Simulation summary

r2SCAN on r2SCAN+rVV10 geometries predicts that a surface Hf atom (bonded to 6 O, and to I of the adsorbate; 1.3 Å below the adsorbate-free surface's top heavy atom) beside reacted HI (split into I (on Hf) and H (on O)) on clean (-111) face of HfO$_2$ in the monoclinic phase (at a coverage of 0.76/nm²) (remark: other products may be lower) has a ground-state QTAIM charge of Hf of 2.58 e and a final-state partial charge on Hf from Bader analysis, including the charge of the core hole of 2.65 e.
r2SCAN meta-GGA predicts that a Hf atom (bonded to 6 O at 2.08 to 2.38 Å; 3.9 Å from the defect's centre; 2.8 Å into the monoclinic HfO2(010) from the electrode's outer plane) at H on O's site (1.8 Å into the monoclinic HfO2(010) from the electrode's outer plane) in a stack of monoclinic HfO$_2$(010) film contacted on both sides by Mo(110) (remark: one small model of the interface; atoms move off their sites) has a ground-state QTAIM charge of Hf of 2.51 e and a number of screening electrons drawn onto the core-hole atom in states within roughly 1 eV of the Fermi energy of 0.47.
r2SCAN meta-GGA gives hafnium at the niobium position (HfNb) in NbC (columbium carbide) (space group Fm-3m) a net Bader charge of hafnium of 2.03 e, a local magnetic moment on Hf of 0 μB, a defect relaxation volume of 2.1 Å^3 and a closest Hf-C contact of 2.25 Å.
r2SCAN meta-GGA gives a hafnium–vacancy defect pair (HfY–VY) in bixbyite yttrium sesquioxide (charge -2, on the Y site with 6 O at 2.28 Å and the Y site with 6 O at 2.25 to 2.33 Å, atom: Hf with 6 O at 1.99 to 2.26 Å, part of the defect) a Hf Bader charge q (ground state) of 2.58 e.
r2SCAN on r2SCAN+rVV10 geometries predicts that a Hf atom (bonded to 3 N and H, and to 2 N of the surface) of adsorbed HfCp(NMe2)3 (with a ligand detached from its metal) on clean AlN(10-10) (at a coverage of 0.59/nm²) (remark: partly dissociated, with a bond stretched by over 18%; at best metastable, as a reacted form is lower) has a ground-state QTAIM charge of Hf of 2.35 e, a final-state partial charge on Hf from Bader analysis, including the charge of the core hole of 2.29 e and a number of electrons gained by the adsorbate on core-hole formation from Bader analysis, which overestimates the charge transfer of 0.46.
r2SCAN meta-GGA predicts that Hf migration by the vacancy mechanism in TaB2 (space group P6/mmm) (on Ta's site, paired with a vacancy of Ta) has a hafnium Bader net charge in the minimum-energy state of 1.71 e, a local magnetic moment on Hf in the most stable configuration of 0 μB, a relaxation volume Ω$_{rel}$ of the lowest-energy state of -2.4 Å^3, a minimum Hf-B distance in the ground state of 2.44 Å and a minimum Hf-Ta distance in the ground state of 3.10 Å.
r2SCAN meta-GGA predicts that a Hf atom (bonded to 5 O at 1.97 to 2.30 Å and 1 B at 2.58 Å; bonded to the added B; 2.6 Å into the monoclinic HfO2(001) from the electrode's outer plane) at interstitial B (0.6 Å outside the electrode's outer plane) in a stack of (001)-oriented monoclinic HfO$_2$ between (001)-oriented Ti$_3$AlC electrodes (remark: one small model of the interface; the stack's own moments are left out) has a ground-state QTAIM charge of Hf of 2.41 e and a number of screening electrons drawn onto the core-hole atom in states within roughly 1 eV of the Fermi energy of 0.52.
r2SCAN on r2SCAN+rVV10 geometries predicts that a Hf atom (bonded to 3 N and 5 C, and to O of the surface) of intact adsorbed HfCp(NMe2)3 on clean hexagonal La$_2$O$_3$(0001) (at a coverage of 0.83/nm²) has a ground-state QTAIM charge of Hf of 2.37 e.
r2SCAN meta-GGA predicts that Hf on Si's site in Mo3Si (space group Pm-3n) has a net Bader charge of hafnium of 1.16 e, a local magnetic moment on Hf of 0 μB, a defect relaxation volume of 10.1 Å^3 and a closest Hf-Mo contact of 2.80 Å.
r2SCAN meta-GGA gives a Hf atom (bonded to 5 O at 2.00 to 2.29 Å and 1 N at 2.12 Å; bonded to the added N; 3.5 Å into the amorphous HfO2 from the electrode's outer plane) at interstitial N (1.6 Å into the amorphous HfO2 from the electrode's outer plane) in a stack of amorphous HfO2 between TaN(001) electrodes with 4.8 more O per nm² (remark: one small model of the interface; the stack has a lower, rebuilt form; includes a wider rearrangement of the stack) a ground-state QTAIM charge of Hf of 2.65 e and a number of screening electrons drawn onto the core-hole atom in states within roughly 1 eV of the Fermi energy of 0.28.
r2SCAN on r2SCAN+rVV10 geometries gives a Hf atom (bonded to 4 N, and to Cu of the surface) of intact adsorbed Hf(NEtMe)4 on adsorbate-free Cu(111) (at a coverage of 0.67/nm²) a ground-state QTAIM charge of Hf of 2.28 e, a final-state partial charge on Hf from Bader analysis, including the charge of the core hole of 2.18 e and a number of electrons gained by the adsorbate on core-hole formation from Bader analysis, which overestimates the charge transfer of 0.68.
r2SCAN meta-GGA predicts that a hafnium–silicon defect pair (HfAl–SiAl) in alpha-aluminum(III) oxide (charge -2, atom: Hf with 6 O at 1.98 to 2.24 Å, part of the defect) has a Hf Bader charge q (ground state) of 2.38 e.